compound  symmetry  measured  theory  remark  E_f [eV per atom]
In2Ga3BP6  Pmm2  -  r2SCAN  -  -0.29
ordered Zr2In0.5Al0.5  P-6m2  -  PBEsol  -  -0.33
Sc2Ni2Si  Immm  -  vdW-DF2  doubtful: it includes the strain energy of another functional's geometry  -0.60
Sr2ZnO3  Pnma  -  r2SCAN+D3(BJ)-ATM  -  -2.58
Cu2CrScO4  C2/m  -  r2SCAN  -  -2.15
LaZrAs  P4/nmm  -  HSE06  -  -1.13
CdZrN2  R-3m  -  LDA  -  -1.23
ZnIn2  Cmmm  -  r2SCAN  -  0.12
BaPdInZn2  I4mm  -  SevenNet-l3i5 (machine-learned potential)  -  -0.40
sulvanite-type Cu3NbS4  -  -  PBEsol  -  -0.63
Zr3NiN  Cmcm  -  PBEsol  -  -1.05
NaTaF6  Fm-3m  -  TM  -  -3.21
LaZnGa2Al4  P4/mmm  -  r2SCAN+SOC  -  -0.33
AgGa4AlS8  P-42m  -  SevenNet-l3i5+D3(BJ) (machine-learned potential)  -  -0.78
Mg3TiIr4  P4/mmm  -  r2SCAN  -  -0.61
Cd2La2CuAgP4  Cm  -  LDA  doubtful: it includes the strain energy of another functional's geometry  -0.69
ZnInGaSe4  I-4  -  PET-OMAD-S (machine-learned potential)  -  -0.59
HfPb2GeO8  Immm  -  LDA  doubtful: it includes the strain energy of another functional's geometry  -1.97
CaLaNi  Cmcm  -  optB86b-vdW  doubtful: it includes the strain energy of another functional's geometry  -0.22
IrRh2Pt  I-4m2  -  SevenNet-0 (machine-learned potential)  -  0.00
Li2IrIn  F-43m  -  AM05  -  -0.21
CsGaS2-mC16  -  -  r2SCAN  -  -1.27
BaSc2Te4  Cccm  -  HSE06  -  -1.48
La4SnS3  I4/mmm  -  r2SCAN+D3(BJ)  -  -2.09
WOF3  Cmcm  -  r2SCAN  doubtful: it includes the strain energy of another functional's geometry  -2.65
Al4AsS3  I4/mmm  -  LDA  -  -0.66
FeCo3Ni2  P2/m  -  optB86b-vdW  doubtful: it includes the strain energy of another functional's geometry  0.01
VTaC2  P4mm  -  BEEF-vdW  -  -0.51
LiSn  P2/m  LiSn (ζ): formation enthalpy = -70.2 kJ/mol  rev-vdW-DF2  doubtful: it includes the strain energy of another functional's geometry  -0.34
Ba2HfO4  Pbam  -  SevenNet-l3i5 (machine-learned potential)  -  -3.01
VTaC  R3m  -  mBEEF  doubtful: it includes the strain energy of another functional's geometry  -0.40
SrGa2S2Se2  Cccm  -  optB86b-vdW  doubtful: it includes the strain energy of another functional's geometry  -1.18